Relaxed structures from a DFT study of CH3CHCH2 adsorbed on Si/Ti-terminated C54-TiSi2(131) (axes a < b < c)

They can include metastable forms and reference structures, such as a clean host or a free molecule. Learned potentials proposed many of the starting structures, and made any amorphous part.

A slab (C3H6Si48Ti24), relaxed in rev-vdW-DF2 with the first 36 atoms held:
81
Lattice="11.2998 0 0 -0.3276 9.7828 0 0 0 25" pbc="T T F"
Ti 2.534 0.134 6.02
Si -0.004 1.211 6
Si 8.731 2.317 6.04
Ti 6.192 3.394 6.02
Si 3.653 4.472 6
Si 1.088 5.578 6.04
Ti 9.849 6.655 6.02
Si 7.311 7.733 6
Si 4.746 8.839 6.04
Si 6.667 0.95 6.575
Si 4.103 2.057 6.615
Ti 1.564 3.134 6.596
Si 10.325 4.211 6.575
Si 7.76 5.317 6.615
Ti 5.221 6.395 6.596
Si 2.682 7.472 6.575
Si 0.117 8.578 6.615
Ti 8.879 9.656 6.596
Si 4.083 0.167 8.302
Si 1.518 1.274 8.342
Ti 10.279 2.351 8.322
Si 7.74 3.428 8.302
Si 5.175 4.535 8.342
Ti 2.636 5.612 8.322
Si 0.098 6.689 8.302
Si 8.832 7.796 8.342
Ti 6.294 8.873 8.322
Si 8.189 1.013 8.918
Ti 5.651 2.09 8.898
Si 3.112 3.168 8.878
Si 0.547 4.274 8.918
Ti 9.308 5.351 8.898
Si 6.769 6.428 8.878
Si 4.204 7.535 8.918
Ti 1.666 8.612 8.898
Si 10.427 9.69 8.878
Si 0.528 2.42 10.619
Si 4.161 5.643 10.632
Si 7.824 8.92 10.619
Si 5.608 0.246 10.668
Ti 3.051 1.306 10.657
Si 9.258 3.513 10.668
Ti 6.688 4.585 10.694
Si 1.594 6.791 10.683
Ti 10.351 7.857 10.688
Ti 9.735 1.053 11.199
Si 7.237 2.131 11.162
Si 4.627 3.215 11.222
Si 10.844 5.412 11.163
Ti 5.745 7.561 11.21
Si 3.236 8.661 11.18
Si 0.944 0.019 11.252
Si 8.24 6.537 11.282
Ti 2.077 4.347 11.394
Ti 7.126 0.288 12.889
Si 1.989 2.376 12.914
Ti 10.816 3.558 12.898
Si 8.345 4.556 12.897
Ti 3.129 6.81 12.895
Si 0.644 7.85 12.891
Si 4.648 1.325 12.956
Si 5.615 5.716 12.986
Si 9.272 9.012 12.964
Ti 6.27 3.22 13.395
Ti 9.82 6.547 13.419
Ti 2.224 9.774 13.439
Si 11.235 1.049 13.494
Si 8.768 2.113 13.509
Si 3.768 4.181 13.548
Si 7.259 7.574 13.497
Si 4.755 8.637 13.483
Si 0.971 5.521 13.63
H 2.921 6.724 14.988
C 2.236 5.824 15.107
C 3.113 4.596 15.34
H 2.485 3.742 15.653
H 1.636 6.133 15.986
H 4.897 5.635 16.059
C 4.225 4.816 16.365
H 4.837 3.907 16.496
H 3.809 5.079 17.353

A slab (C3H6Si48Ti24), relaxed in rev-vdW-DF2 with the first 36 atoms held:
81
Lattice="11.2998 0 0 -0.3276 9.7828 0 0 0 25" pbc="T T F"
Ti 2.534 0.134 6.02
Si -0.004 1.211 6
Si 8.731 2.317 6.04
Ti 6.192 3.394 6.02
Si 3.653 4.472 6
Si 1.088 5.578 6.04
Ti 9.849 6.655 6.02
Si 7.311 7.733 6
Si 4.746 8.839 6.04
Si 6.667 0.95 6.575
Si 4.103 2.057 6.615
Ti 1.564 3.134 6.596
Si 10.325 4.211 6.575
Si 7.76 5.317 6.615
Ti 5.221 6.395 6.596
Si 2.682 7.472 6.575
Si 0.117 8.578 6.615
Ti 8.879 9.656 6.596
Si 4.083 0.167 8.302
Si 1.518 1.274 8.342
Ti 10.279 2.351 8.322
Si 7.74 3.428 8.302
Si 5.175 4.535 8.342
Ti 2.636 5.612 8.322
Si 0.098 6.689 8.302
Si 8.832 7.796 8.342
Ti 6.294 8.873 8.322
Si 8.189 1.013 8.918
Ti 5.651 2.09 8.898
Si 3.112 3.168 8.878
Si 0.547 4.274 8.918
Ti 9.308 5.351 8.898
Si 6.769 6.428 8.878
Si 4.204 7.535 8.918
Ti 1.666 8.612 8.898
Si 10.427 9.69 8.878
Si 0.503 2.382 10.631
Si 4.167 5.659 10.619
Si 7.843 8.942 10.62
Si 5.601 0.253 10.668
Ti 3.03 1.324 10.695
Si 9.237 3.529 10.681
Ti 6.694 4.596 10.686
Si 1.623 6.767 10.669
Ti 10.365 7.83 10.658
Si 7.187 2.15 11.164
Ti 2.088 4.298 11.213
Si 10.878 5.401 11.178
Ti 5.75 7.576 11.2
Si 3.252 8.652 11.162
Si 0.643 9.736 11.217
Si 4.583 3.276 11.281
Si 8.258 6.541 11.252
Ti 9.72 1.085 11.39
Ti 7.158 0.294 12.897
Si 4.689 1.295 12.894
Ti 10.776 3.553 12.893
Si 8.287 4.587 12.884
Ti 3.142 6.81 12.891
Si 9.308 8.903 12.917
Si 1.956 2.452 12.99
Si 5.617 5.752 12.964
Si 0.662 7.85 12.956
Ti 6.165 3.286 13.417
Ti 9.865 6.512 13.437
Ti 2.284 9.743 13.395
Si 3.606 4.314 13.493
Si 1.097 5.382 13.483
Si 7.255 7.569 13.493
Si 4.784 8.634 13.511
Si 0.107 0.918 13.562
Si 8.616 2.25 13.623
H 10.558 3.454 14.927
C 9.848 2.583 15.131
C 10.735 1.355 15.326
H 10.17 0.508 15.75
H 0.281 1.574 16.005
H 8.485 3.951 16.17
C 9.09 3.053 16.379
H 8.414 2.261 16.735
H 9.792 3.298 17.195

A slab (C3H6Si48Ti24), relaxed in rev-vdW-DF2 with the first 36 atoms held:
81
Lattice="11.2998 0 0 -0.3276 9.7828 0 0 0 25" pbc="T T F"
Ti 2.534 0.134 6.02
Si -0.004 1.211 6
Si 8.731 2.317 6.04
Ti 6.192 3.394 6.02
Si 3.653 4.472 6
Si 1.088 5.578 6.04
Ti 9.849 6.655 6.02
Si 7.311 7.733 6
Si 4.746 8.839 6.04
Si 6.667 0.95 6.575
Si 4.103 2.057 6.615
Ti 1.564 3.134 6.596
Si 10.325 4.211 6.575
Si 7.76 5.317 6.615
Ti 5.221 6.395 6.596
Si 2.682 7.472 6.575
Si 0.117 8.578 6.615
Ti 8.879 9.656 6.596
Si 4.083 0.167 8.302
Si 1.518 1.274 8.342
Ti 10.279 2.351 8.322
Si 7.74 3.428 8.302
Si 5.175 4.535 8.342
Ti 2.636 5.612 8.322
Si 0.098 6.689 8.302
Si 8.832 7.796 8.342
Ti 6.294 8.873 8.322
Si 8.189 1.013 8.918
Ti 5.651 2.09 8.898
Si 3.112 3.168 8.878
Si 0.547 4.274 8.918
Ti 9.308 5.351 8.898
Si 6.769 6.428 8.878
Si 4.204 7.535 8.918
Ti 1.666 8.612 8.898
Si 10.427 9.69 8.878
Si 0.517 2.384 10.614
Si 9.279 3.492 10.639
Si 4.155 5.659 10.595
Si 7.812 8.914 10.622
Si 5.592 0.264 10.701
Ti 3.042 1.329 10.674
Ti 6.692 4.59 10.708
Si 1.604 6.796 10.689
Ti 10.353 7.862 10.687
Ti 9.736 1.021 11.201
Si 7.225 2.15 11.196
Ti 2.074 4.312 11.204
Si 10.884 5.413 11.16
Si 3.238 8.684 11.185
Si 4.597 3.254 11.267
Si 8.25 6.532 11.335
Ti 5.74 7.551 11.312
Si 0.628 9.78 11.269
Si 8.421 4.449 12.742
Ti 7.129 0.332 12.907
Ti 10.806 3.534 12.872
Ti 3.14 6.813 12.877
Si 0.682 7.815 12.93
Si 4.684 1.351 12.966
Si 2 2.475 12.957
Si 5.553 5.667 12.984
Si 9.334 9.028 13.044
Ti 2.545 0.02 13.446
Ti 9.858 6.508 13.43
Si 7.359 7.706 13.44
Si -0.011 1.062 13.495
Ti 6.248 3.325 13.485
Si 3.537 4.338 13.466
Si 1.069 5.409 13.505
Si 4.677 8.725 13.517
Si 8.843 2.025 13.558
C 6.335 5.545 14.89
C 7.516 6.535 14.981
H 8.472 5.935 15.05
H 5.445 6.053 15.31
H 7.386 3.639 15.387
H 5.581 3.624 15.692
C 6.504 4.253 15.701
H 7.487 7.126 15.913
H 6.694 4.462 16.766

A slab (C3H6Si48Ti24), relaxed in rev-vdW-DF2 with the first 36 atoms held:
81
Lattice="11.2998 0 0 -0.3276 9.7828 0 0 0 25" pbc="T T F"
Ti 2.534 0.134 6.02
Si -0.004 1.211 6
Si 8.731 2.317 6.04
Ti 6.192 3.394 6.02
Si 3.653 4.472 6
Si 1.088 5.578 6.04
Ti 9.849 6.655 6.02
Si 7.311 7.733 6
Si 4.746 8.839 6.04
Si 6.667 0.95 6.575
Si 4.103 2.057 6.615
Ti 1.564 3.134 6.596
Si 10.325 4.211 6.575
Si 7.76 5.317 6.615
Ti 5.221 6.395 6.596
Si 2.682 7.472 6.575
Si 0.117 8.578 6.615
Ti 8.879 9.656 6.596
Si 4.083 0.167 8.302
Si 1.518 1.274 8.342
Ti 10.279 2.351 8.322
Si 7.74 3.428 8.302
Si 5.175 4.535 8.342
Ti 2.636 5.612 8.322
Si 0.098 6.689 8.302
Si 8.832 7.796 8.342
Ti 6.294 8.873 8.322
Si 8.189 1.013 8.918
Ti 5.651 2.09 8.898
Si 3.112 3.168 8.878
Si 0.547 4.274 8.918
Ti 9.308 5.351 8.898
Si 6.769 6.428 8.878
Si 4.204 7.535 8.918
Ti 1.666 8.612 8.898
Si 10.427 9.69 8.878
Si 5.621 0.234 10.637
Si 0.495 2.397 10.596
Si 4.154 5.657 10.623
Si 7.828 8.907 10.615
Ti 3.029 1.335 10.723
Si 9.247 3.535 10.69
Ti 6.695 4.601 10.688
Si 1.606 6.782 10.695
Ti 10.356 7.848 10.671
Ti 9.719 1.05 11.213
Si 7.229 2.152 11.162
Si 10.879 5.418 11.188
Ti 5.745 7.551 11.215
Si 3.238 8.669 11.175
Si 4.59 3.28 11.334
Ti 2.085 4.287 11.299
Si 8.269 6.521 11.276
Si 0.606 9.777 11.271
Si 4.771 1.187 12.739
Ti 7.151 0.277 12.879
Ti 10.784 3.546 12.881
Si 8.326 4.554 12.931
Ti 3.14 6.861 12.9
Si 0.689 7.853 12.944
Si 1.884 2.419 13.018
Si 5.68 5.765 13.037
Si 9.309 8.988 12.952
Ti 2.588 0.033 13.439
Ti 6.203 3.25 13.428
Si 3.698 4.456 13.439
Si 11.205 1.062 13.483
Si 8.717 2.148 13.509
Si 1.031 5.446 13.522
Ti 9.86 6.535 13.456
Si 7.291 7.589 13.505
Si 4.816 8.595 13.579
C 2.735 2.26 14.827
H 4.839 2.692 14.98
C 3.877 3.296 14.991
H 3.066 1.256 15.225
H 1.89 2.546 15.477
C 3.85 4.043 16.329
H 4.646 4.802 16.378
H 2.889 4.562 16.457
H 3.985 3.344 17.172

A slab (C3H6Si48Ti24), relaxed in rev-vdW-DF2 with the first 36 atoms held:
81
Lattice="11.2998 0 0 -0.3276 9.7828 0 0 0 25" pbc="T T F"
Ti 2.534 0.134 6.02
Si -0.004 1.211 6
Si 8.731 2.317 6.04
Ti 6.192 3.394 6.02
Si 3.653 4.472 6
Si 1.088 5.578 6.04
Ti 9.849 6.655 6.02
Si 7.311 7.733 6
Si 4.746 8.839 6.04
Si 6.667 0.95 6.575
Si 4.103 2.057 6.615
Ti 1.564 3.134 6.596
Si 10.325 4.211 6.575
Si 7.76 5.317 6.615
Ti 5.221 6.395 6.596
Si 2.682 7.472 6.575
Si 0.117 8.578 6.615
Ti 8.879 9.656 6.596
Si 4.083 0.167 8.302
Si 1.518 1.274 8.342
Ti 10.279 2.351 8.322
Si 7.74 3.428 8.302
Si 5.175 4.535 8.342
Ti 2.636 5.612 8.322
Si 0.098 6.689 8.302
Si 8.832 7.796 8.342
Ti 6.294 8.873 8.322
Si 8.189 1.013 8.918
Ti 5.651 2.09 8.898
Si 3.112 3.168 8.878
Si 0.547 4.274 8.918
Ti 9.308 5.351 8.898
Si 6.769 6.428 8.878
Si 4.204 7.535 8.918
Ti 1.666 8.612 8.898
Si 10.427 9.69 8.878
Si 0.519 2.377 10.62
Si 4.173 5.645 10.619
Ti 10.372 7.837 10.632
Si 7.836 8.92 10.614
Si 5.601 0.261 10.695
Ti 3.049 1.329 10.688
Si 9.248 3.52 10.675
Ti 6.7 4.588 10.675
Si 1.619 6.784 10.683
Si 7.221 2.149 11.181
Ti 2.082 4.305 11.231
Si 10.886 5.421 11.171
Si 8.271 6.525 11.237
Ti 5.755 7.56 11.18
Si 3.247 8.662 11.186
Ti 9.729 1.043 11.264
Si 4.605 3.259 11.294
Si 0.63 9.761 11.353
Ti 7.177 0.285 12.901
Si 4.716 1.278 12.929
Ti 10.791 3.599 12.861
Si 8.325 4.564 12.897
Si 5.626 5.738 12.948
Ti 3.161 6.804 12.889
Si 9.358 8.912 12.885
Si 1.956 2.452 12.985
Si 0.673 7.833 12.974
Ti 6.204 3.274 13.447
Ti 9.864 6.517 13.427
Si 7.268 7.556 13.445
Si 8.692 2.201 13.52
Si 3.615 4.295 13.512
Si 1.101 5.41 13.544
Si 4.811 8.614 13.491
Ti 2.267 9.754 13.541
Si 11.181 1.173 13.588
H 3.457 0.798 15.095
C 0.257 0.483 15.384
C 1.204 9.446 15.449
H 10.349 9.69 15.705
C 2.761 0.366 15.928
H 1.082 8.44 15.858
H 0.322 1.388 16.015
H 2.566 1.29 16.497
H 3.11 9.49 16.487
